Computed values

Co<sub>3</sub>NiO<sub>8</sub> [R-3m]
functional: r2SCAN+rVV10
volume: 10 Å³ per atom